* the gas-phase dissociative ionization e⁻ + Si(NEt2)2 → Si(NEt2) + NEt2⁺ (rearranged) + 2 e⁻: ωB97M-V//ωB97X-D3(BJ) (remark: not checked against measurements) thermochemical threshold at 0 K 8.63 eV
* NH2/NH3-terminated GaN(0001) (3:1, one ligand on every top Ga) after NH2-to-F exchange at 5.7 sites/nm², 1.05 nm² cell: r2SCAN+rVV10 (remark: from a provisional projection; the polar slab has an unscreened field) mean ICOHP for F-Ga pairs where the added F binds to 1 Ga -6.51 eV, ICOBI-derived mean bond order of F–Ga bonds formed by added F having 1 Ga in the first coordination shell 0.58
* amorphous Ga2O3, O atom (bonded to 3 Ga; 3.26 Å from the defect) at an O vacancy (charge 0; the missing O was bonded to 3 Ga; nearest metals Ga at 1.1 Å, Ga at 1.7 Å, Ga at 2.6 Å, Ga at 3.1 Å and Ga at 3.5 Å): HSE06 on r2SCAN geometries (remark: such values missed their lab check; a learned potential made the glass) ¹⁷O quadrupolar coupling constant C_Q 6.86 MHz
* iridium (No. 225), freestanding [100]-oriented nanowire, 1 nm in diameter,, 21 atoms per repeat: r2SCAN (remark: this method missed its lab check on elements' work functions) Φ 5.16 eV
* the gas-phase dissociative electron attachment e⁻ + ZrCl3(O2CH) → ZrCl3 + O2CH⁻: PBE0-D3(BJ)//ωB97X-D3(BJ) (remark: not checked against measurements) thermochemical threshold at 0 K 1.73 eV
* Ru(0001), with a quarter layer of O in hcp hollows (2×2), Si atom (bonded to 2 H and 2 I, and to O of the surface) of intact adsorbed SiH2I2, coverage 0.99 per nm²: RPBE ΔSCF on r2SCAN+rVV10 geometries (remark: its lab check passed, but had no case like this; at best metastable, as a reacted form is lower) Si 2p3/2 binding energy (referenced to the Fermi level, calibrated to one measured line) 100.54 eV
* 2H-tungsten diselenide, N–Ta complex (NSe–TaW), 2H polytype, at the measured lattice, charge -1, Cs symmetry, local vibrational mode: the 3rd highest of 4: r2SCAN fraction of the mode's kinetic energy localized on the defect's N atom 0.97, angle of the mode eigenvector to the crystallographic c axis at the defect's nitrogen atom 89 deg
* molybdenum (No. 229), substitutional Mg on the Mo site at the 1/2⟨111⟩ screw dislocation, Burgers vector 1/2⟨111⟩, line along ⟨111⟩, one defect per 8.1 Å of line: PBEsol nearest-neighbor distance of Mg in the bulk 2.76 Å, Löwdin charge of Mg in the bulk 1.17 e
* P21/c monoclinic HfO2 with 3.12% La and 3.12% Al cation-site substitution and 1.56% compensating O-site vacancies, stress-free, one quasi-random Hf30LaAlO63 cell: HSE06 (remark: not checked against measurements) average ion-clamped dielectric constant ε∞ 4.23
* CrB-type YGe (Cmcm), r2SCAN structure, axes c < a < b: PBEsol + Boltzmann transport with a constant mean free path (remark: the same calculation in r2SCAN missed its lab check; a component's sign depends on the scattering that is assumed; so anisotropic that a polycrystal's value can lie far from the mean) 295 K ordinary Hall coeff. (low field, B along a, − for electrons, + for holes) -0.492 ×10⁻¹⁰ m³/C, low-field Hall coefficient R0 for H ∥ b at T = 295 K 1.29 ×10⁻¹⁰ m³/C, normal Hall coefficient at 295 K in a weak magnetic field parallel to c (negative for n-type conduction) 4.43 ×10⁻¹⁰ m³/C, direction-averaged ordinary low-field Hall coefficient RH at 295 K (negative for electrons) 1.74 ×10⁻¹⁰ m³/C
* thermal ALD of TiAl on Al-terminated γ-TiAl(110) from TiCpCl3, then Al(CH3)3, doses: 10 Pa for 2 s then 100 Pa for 10 s, with 5 s purges: a mean-field microkinetic model on rev-vdW-DF2 (worse than guessing on published processes) (remark: this model missed its lab check; the model has no sink for the precursor's carbon, so any that stays limits growth; no growth of TiAl, with solid TiC favoured; that may be false, as this functional puts deposition too far uphill; not yet steady) net Al growth per cycle at 200 °C 0.00 atoms/nm², net Ti growth per cycle at 200 °C 0.00 atoms/nm², net Al growth per cycle at 300 °C 0.00 atoms/nm², net Ti growth per cycle at 300 °C 0.00 atoms/nm²
* wurtzite Al0.67Sc0.33N doped with 8.33% Y on the cation sites, (0001) film at -1% biaxial strain, one quasi-random Al28Sc16Y4N48 cell: r2SCAN+rVV10 (remark: not checked against measurements) cell parameter a 3.293 Å, unit-cell dimension along the c axis 5.088 Å